First-principles data

r²SCAN gives defect stannite zinc thiogallate(101) (9.3 Å thick film) (remark: doubtful) a shortest interatomic contact of 2.138 Å. GGA-PBEsol predicts that Ba2LaTaO6 (C2/m, No. 12) has a shortest interatomic contact of 1.996 Å. GGA-PBEsol gives Pd7Se2 (P21/c, No. 14) a shortest interatomic contact of 2.436 Å. GGA-PBEsol gives SnGe2SeTe2 (Cm, No. 8) a shortest interatomic contact of 2.649 Å. GGA-PBE predicts that Cs6InAs3 (P21/m, No. 11) has a shortest interatomic contact of 2.631 Å. GGA-PBEsol gives BaLa2Cl8 (C2/m) a shortest interatomic contact of 2.857 Å. GGA-PBEsol gives ordered Sc0.5In0.5N (C2/m, No. 12) a shortest interatomic contact of 2.211 Å. r²SCAN gives PbZnO2 (P21/m, No. 11) a shortest interatomic contact of 1.920 Å. GGA-PBEsol gives TiHf2NbC4 (C2/m) a shortest interatomic contact of 2.208 Å. DFT-LDA predicts that beta-gallium oxide has a shortest interatomic contact of 1.825 Å. GGA-PBEsol predicts that In2O3 (C2/m) has a shortest interatomic contact of 2.063 Å. GGA-PBEsol predicts that AlTaO4 (C2/m) has a shortest interatomic contact of 1.814 Å. GGA-PBEsol predicts that MgSiO3 (C2/m) has a shortest interatomic contact of 1.624 Å. GGA-PBE gives Na4PdPtAs4 (C2/m, No. 12) a shortest interatomic contact of 2.486 Å. GGA-PBEsol gives MgAl4 (C2/m, No. 12) a shortest interatomic contact of 2.848 Å. GGA-PBE gives Sc3AlN4 (C2/m) a shortest interatomic contact of 2.136 Å. GGA-PBEsol predicts that In2Si2O7 (C2/m) has a shortest interatomic contact of 1.619 Å. GGA-PBE gives LuTaO4 (P2/c) a shortest interatomic contact of 1.902 Å. GGA-PBEsol predicts that RbGeCl3 (rubidium germanium chloride) (P21/m, No. 11) has a shortest interatomic contact of 2.329 Å. GGA-PBE predicts that ordered Hf0.5Ti0.5O2 (C2/m, No. 12) has a shortest interatomic contact of 1.817 Å. GGA-PBEsol predicts that FePdAs2Se2 (P21, No. 4) has a shortest interatomic contact of 2.299 Å. GGA-PBE gives HfGeN2O (Cc, No. 9) a shortest interatomic contact of 1.780 Å. GGA-PBEsol gives TiTaGeSi3 (C2, No. 5) a shortest interatomic contact of 2.537 Å. GGA-PBE gives ordered ZrSi0.5Ge0.5 (P21/m, No. 11) a shortest interatomic contact of 2.495 Å. GGA-PBE gives Zn2Al5 (C2/m, No. 12) a shortest interatomic contact of 2.790 Å. GGA-PBEsol predicts that TiPdSi2 (P21/m, No. 11) has a shortest interatomic contact of 2.327 Å. GGA-PBE predicts that ordered Sc0.5Al0.5N (C2/m, No. 12) has a shortest interatomic contact of 2.051 Å. GGA-PBE gives KYC4 (C2/m, No. 12) a shortest interatomic contact of 1.261 Å. r²SCAN predicts that ordered Mg0.25Cd0.25Zn0.5S (Cm, No. 8) has a shortest interatomic contact of 2.316 Å. DFT-LDA predicts that t-tellurium(0001) (15.9 Å thick film) (remark: doubtful) has a shortest interatomic contact of 2.768 Å. GGA-PBEsol gives Al5InP6 (Cm, No. 8) a shortest interatomic contact of 2.355 Å. GGA-PBE gives Pb2SnS3 (P21/m, No. 11) a shortest interatomic contact of 2.819 Å.